DFT results

Compound & Symmetry & Case & Method & Remark & Result \\
\hline
monoclinic HfO2 & P21/c & Si on Hf's site next to a vacancy of Hf, charge -3, spin 1/2, about C1 symmetry, nucleus: O with 3 Hf at 2.05 to 2.15 Å, 2.56 Å from the atom with the most spin & r2SCAN on HSE06 geometries & in a test radical the isotropic part was over 25% off the all-electron value & ¹⁷O hyperfine coupling (A$_{xx}$ + A$_{yy}$ + A$_{zz}$)/3 -19.1 MHz; anisotropic ¹⁷O hyperfine coupling constant b (A∥ = a + 2b) -14.8 MHz \\
alpha-quartz silicon dioxide & P3$_2$21 & H at an interstitial site complexed with H at an interstitial site, charge -1, spin 1/2, about C2 symmetry, nucleus: O with 2 Si at 1.61 Å, 3.07 Å from the atom with the most spin, mean of 2 alike & r2SCAN on HSE06 geometries & this charge is never the stable one; in a test radical the isotropic part was over 25% off the all-electron value & ¹⁷O hyperfine coupling (A$_{xx}$ + A$_{yy}$ + A$_{zz}$)/3 -1.52 MHz; anisotropic ¹⁷O hyperfine coupling constant b (A∥ = a + 2b) -0.69 MHz \\
wurtzite zinc(II) oxide & - & O-site N complexed with H at an interstitial site, charge +1, spin 1/2, about Cs symmetry, nucleus: O with 4 Zn at 1.89 to 2.00 Å, 3.21 Å from the atom with the most spin & r2SCAN on HSE06 geometries & in a test radical the isotropic part was over 25% off the all-electron value & ¹⁷O hyperfine coupling (A$_{xx}$ + A$_{yy}$ + A$_{zz}$)/3 -6.90 MHz; anisotropic ¹⁷O hyperfine coupling constant b (A∥ = a + 2b) -8.59 MHz \\
corundum (aluminium oxide) & - & Al-site Fe, charge +1, spin 1, about C1 symmetry, nucleus: O with 1 Fe at 1.84 Å and 3 Al at 1.90 to 2.05 Å, 1.84 Å from the atom with the most spin & HSE06 & - & ¹⁷O hyperfine coupling (A$_{xx}$ + A$_{yy}$ + A$_{zz}$)/3 -1.78 MHz; anisotropic ¹⁷O hyperfine coupling constant b (A∥ = a + 2b) 5.54 MHz; quadrupolar coupling constant χ of oxygen-17 -5.01 MHz; EFG asymmetry parameter η 0.48; spin density integrated over the atom's Voronoi cell 0.028 electrons; site-projected net spin of p character (PAW sphere) 0.017 electrons \\
HfZrO$_4$ (hafnium zirconate) & Pc & O self-interstitial, polar orthorhombic phase, Hf and Zr in alternate (001) planes, charge -1, spin 1/2, about C1 symmetry, nucleus: O with 2 Hf at 2.06 to 2.15 Å and 1 Zr at 2.09 Å, 2.51 Å from the atom with the most spin & PBEsol on HSE06 geometries & this charge is never the stable one & ¹⁷O hyperfine coupling (A$_{xx}$ + A$_{yy}$ + A$_{zz}$)/3 -3.88 MHz; anisotropic ¹⁷O hyperfine coupling constant b (A∥ = a + 2b) -6.01 MHz; quadrupolar coupling constant χ of oxygen-17 1.45 MHz; spin density integrated over the atom's Voronoi cell 0.036 electrons \\
InGaZnO$_4$ (indium gallium zinc oxide) & P2/m & Ga-site Cr, Ga and Zn ordered in rows, charge +1, spin 1, about Cs symmetry, nucleus: O with 1 Cr at 1.90 Å and 3 In at 2.23 to 2.27 Å, 1.9 Å from the atom with the most spin & HSE06 & - & ¹⁷O hyperfine coupling (A$_{xx}$ + A$_{yy}$ + A$_{zz}$)/3 2.37 MHz; anisotropic ¹⁷O hyperfine coupling constant b (A∥ = a + 2b) 2.22 MHz; quadrupolar coupling constant χ of oxygen-17 -2.03 MHz; EFG asymmetry parameter η 0.08; spin density integrated over the atom's Voronoi cell 0.022 electrons; s-projected spin magnetization within the atom's PAW sphere -0.001 electrons \\
bixbyite In2O3 & Ia-3 & Cu on In's site, charge +1, spin 3/2, on the In site with 6 O at a mean 2.18 Å, about C1 symmetry, nucleus: O with 1 Cu at 2.02 Å and 2 In at 2.26 to 2.37 Å, 2.02 Å from the atom with the most spin & PBEsol on HSE06 geometries & the ground state is unsure; not a gapped ground state in this method & ¹⁷O hyperfine coupling (A$_{xx}$ + A$_{yy}$ + A$_{zz}$)/3 -18.7 MHz; anisotropic ¹⁷O hyperfine coupling constant b (A∥ = a + 2b) -19.1 MHz; quadrupolar coupling constant χ of oxygen-17 -5.53 MHz; spin density integrated over the atom's Voronoi cell 0.629 electrons \\
rutile titania & P4$_2$/mnm & Ti-site Cu, charge 0, spin 3/2, about C1 symmetry, nucleus: O with 1 Cu at 1.97 Å and 2 Ti at 2.14 to 2.17 Å, 1.97 Å from the atom with the most spin & DD-PBE0 on HSE06 geometries & a lower, rearranged state exists & ¹⁷O hyperfine coupling (A$_{xx}$ + A$_{yy}$ + A$_{zz}$)/3 -25.9 MHz; anisotropic ¹⁷O hyperfine coupling constant b (A∥ = a + 2b) -36.4 MHz; quadrupolar coupling constant χ of oxygen-17 -11.8 MHz; spin density integrated over the atom's Voronoi cell 0.988 electrons \\
monoclinic ZrO2 & P21/c & N on O's site next to interstitial H, charge +1, spin 1/2, on the O site with 3 Zr at a mean 2.09 Å, about C1 symmetry, nucleus: O with 3 Zr at 2.05 to 2.20 Å, 2.64 Å from the atom with the most spin & r2SCAN on HSE06 geometries & this charge is never the stable one; in a test radical the isotropic part was over 25% off the all-electron value & ¹⁷O hyperfine coupling (A$_{xx}$ + A$_{yy}$ + A$_{zz}$)/3 -21.6 MHz; anisotropic ¹⁷O hyperfine coupling constant b (A∥ = a + 2b) -11.8 MHz \\
rutile GeO2 & P42/mnm & N on O's site next to interstitial H, charge +1, spin 1/2, about Cs symmetry, nucleus: O with 3 Ge at 1.89 to 1.91 Å, 2.66 Å from the atom with the most spin, mean of 2 alike & HSE06 & - & ¹⁷O hyperfine coupling (A$_{xx}$ + A$_{yy}$ + A$_{zz}$)/3 -6.66 MHz; anisotropic ¹⁷O hyperfine coupling constant b (A∥ = a + 2b) -3.79 MHz; quadrupolar coupling constant χ of oxygen-17 7.88 MHz; EFG asymmetry parameter η 0.19; spin density integrated over the atom's Voronoi cell 0.019 electrons; s-projected spin magnetization within the atom's PAW sphere 0.001 electrons \\
4H-carborundum & - & C-site O complexed with a Si-site vacancy, 4H polytype, charge 0, spin 1, on the hexagonal site of C and the quasi-cubic site of Si, about Cs symmetry, nucleus: O with 3 Si at 1.83 Å, part of the defect, 3.49 Å from the atom with the most spin & r2SCAN on HSE06 geometries & in a test radical the isotropic part was over 25% off the all-electron value & ¹⁷O hyperfine coupling (A$_{xx}$ + A$_{yy}$ + A$_{zz}$)/3 0.94 MHz; anisotropic ¹⁷O hyperfine coupling constant b (A∥ = a + 2b) 0.15 MHz \\
HfSiO4 & I41/amd & vacancy of Hf, charge +2, spin 1, about C2 symmetry, nucleus: O with 1 Si at 1.60 Å and 2 Hf at 2.14 to 2.29 Å, 2.78 Å from the atom with the most spin, mean of 2 alike & DD-PBE0 on HSE06 geometries & the state is in doubt & ¹⁷O hyperfine coupling (A$_{xx}$ + A$_{yy}$ + A$_{zz}$)/3 -0.77 MHz; anisotropic ¹⁷O hyperfine coupling constant b (A∥ = a + 2b) -2.11 MHz; quadrupolar coupling constant χ of oxygen-17 -2.91 MHz; spin density integrated over the atom's Voronoi cell 0.021 electrons \\